DFT results

Formula & Symmetry & Method & Anisotropy constant K [MJ/m³] & Anisotropy energy E_ani [meV per magnetic atom] \\
\hline
AlFeY & Amm2, no. 38 & r2SCAN+SOC & 0.010 & 0.0036 \\